First-principles data

[DFT-HSE06] GaBa₃N₃, (0001)-oriented slab, film thickness ~8 Å, plane indexed on the ordered lattice, Sc replacing the outermost Ga atoms: electron affinity = 1.7 eV
[DFT-PBE] SnGeTeSe, 2D form: mixing energy relative to isostructural SnGeSe₂ and SnGeTe₂ sheets = 10.86 meV/atom
[DFT-PBEsol] (001)-oriented rock salt vanadium monocarbide surface (space group Fm3̄m), 14.4 Å thick film: WF = 4.3 eV; vs measured: VC (Fm-3m): work function 3.85 eV (298 K)
[rev-vdW-DF2] monoclinic VHf₂S₃Te₃ (space group Cm), 2D form, 1 layer thick (remark: doubtful): cleavage energy E_cl = 0.4 J m-2
[DFT-PBEsol] trigonal Cd₃SeTe₂ (space group P3m1), neutral point defect V_Te (site 2 of 4), periodic cell with 36 atoms: mean radial shift ⟨Δr⟩ of the defect's first neighbours (negative if inward) = -0.434 angstrom, maximum host-atom displacement = 0.887 angstrom
[AM05] lonsdaleite germanium, point defect As_Ge, on 1 of 36 sublattice sites: theoretical ε(lowest unoccupied) − ε(highest occupied) = 0.000 eV
[DFT-PBEsol] (010)-oriented monoclinic Zn₂Cd₂Se₃Te surface (space group Cm), 4.2 Å thick film: VBM depth below vacuum = 5.8 eV
[DFT (LDA)] (100)-oriented tetragonal WGeSi surface (space group I4mm), 8.1 Å thick film (remark: doubtful: it includes the strain energy of another functional's geometry): surface energy γ = 2.6 J m-2
[DFT-PBEsol] LiNO2 (space group Imm2), (110) surface, 13.9 Å film: electron affinity = 4.2 eV
[DFT (LDA)] WMo2 (space group I4/mmm), (001) surface, 4.7 Å film (remark: doubtful: it includes the strain energy of another functional's geometry): surface energy γ = 3.9 J m-2
[DFT-PBEsol] (100)-oriented monoclinic AlNO₄ surface (space group P2₁), 7.8 Å thick film: average distance from each atom to its closest neighbor = 1.413 angstrom, extent of the slab's atomic coordinates along the surface normal = 6.442 angstrom, minimum distance between any two atoms = 1.239 angstrom
[DFT-PBE] (112̄0)-oriented anti-CdI2-type dititanium oxide surface (space group P3̄m1), 6.0 Å thick film: WF = 3.2 eV
[PBE+D3(BJ)] 6R-tantalum(IV) sulfide, 2D form, 1 layer thick: average distance from each atom to its closest neighbor = 2.471 angstrom, geometric thickness (center to center of the outermost atoms) = 3.083 angstrom, a-axis lattice constant = 3.345 angstrom
[SevenNet-l3i5 (machine-learned potential)] rhombohedral Al₄Co (space group R3̄m): heat of formation = -0.1 eV/atom; vs measured: Al4Co (phase not stated): formation enthalpy -38.5 kcal/mol (298 K)
[DFT-PBEsol] YPaO4 (space group I41/amd), neutral Li interstitial, 24-atom cell, from the pure elements: E_f = 1.1 eV
[r2SCAN+rVV10] trigonal Zr₂HfCN₂ (space group P3̄m1), point defect S_C, on 1 of 4 sublattice sites: electronic density of states near the Fermi level (within about 0.4 eV) = 0.277 states/eV per atom